Calculations on Sc4Ir6Al17 in P1 (no spin) with r²SCAN yield a volume of 16.3 Å³ per atom.

With HSE, we obtain for MgCuCsTe₂ in No. 119 a calculated least direct gap of 2.87 eV and a calculated band gap with spin-orbit coupling of 2.55 eV.

With r²SCAN, we obtain for AuPt₅Ti₅LuGe₆ in No. 160 a density of 10.49 g/cm³, an energy above competing phases of 64 meV/atom, a cohesive energy of 5.49 eV/atom and a states at Fermi level of 0.11 per eV per atom.

Calculations on hexagonal La₂O₂S in No. 164 with r²SCAN+rVV10 yield a net magnetic moment of 0.00 μB per atom.

Calculations on Os₄Hf₉B in No. 194 (compare: mixture) with BEEF-vdW yield a formation energy in BEEF-vdW of -0.394 eV per atom, a spread of the formation energy over BEEF-vdW's ensemble of 0.028 eV per atom, a spread of the energy above the mixture of its competing phases of 46 meV per atom and a share of the ensemble in which it lies below the mixture of its competing phases of 1 %.

With r²SCAN, we obtain for Rb3Ba10Cu2Nb15O50 in P2/m a density of 5.46 g/cm³, an energy above competing phases of 39 meV/atom and a cohesive energy of 6.31 eV/atom.

With HSE, we obtain for VBaO₃ in No. 221 a calculated band gap of 0.13 eV.

Calculations on a (0001)-oriented surface of NiSiO₃ in No. 148 with r²SCAN yield an ionization potential of 4.91 eV.

With r²SCAN+rVV10, we obtain for a (201)-oriented surface of PdLu₃ in No. 62 (remark: perhaps lowered by a distortion) a surface energy of 1.41 J/m².

With r²SCANh, we obtain for Zn15PdTe15 in Pmn21 a net magnetic moment of 0.00 μB per atom.

With r²SCAN, we obtain for MoTe₂O₇ in No. 14 a density of 5.13 g/cm³, an energy above competing phases of -9 meV/atom and a cohesive energy of 4.48 eV/atom.

Calculations on Ir₃Ge₂ in No. 63 with r²SCAN yield a shear modulus of 99 GPa and a Young's modulus of 263 GPa.

With the study of a defect (r²SCAN, along one configuration coordinate), we obtain for P on S's site in Cd2Ga2S5 in C2 a room-temperature width of the acceptor's emission band of 0.40 eV and a defect's Huang-Rhys factor of 25.1.

Calculations on Pt₂NiMg in No. 139 with r²SCAN yield a density of 13.79 g/cm³, an energy above competing phases of 46 meV/atom, a cohesive energy of 4.93 eV/atom and a states at Fermi level of 0.63 per eV per atom.

With r²SCAN, we obtain for V₄HfPa₄Si₃O₂₈ in No. 146 a density of 4.07 g/cm³, an energy above competing phases of 60 meV/atom and a cohesive energy of 6.74 eV/atom.

Calculations on Sc₉K₂RbTe₁₂ in No. 162 with r²SCAN+rVV10 yield a surface energy of the lowest termination of the easiest face of 0.40 J/m².